Simulation summary

In7GaO12 [C2/c], (110) surface, ending in InO3 over 2 In, from the bulk band edges | HSE06 | E_vac − E_CBM: 4.21 eV